Computed values

With DFT (PBE), we obtain for vanadium monoselenide (VSe) in P63/mmc (on the lattice of NiSe) a magnetic moment of 0.79 μB per atom.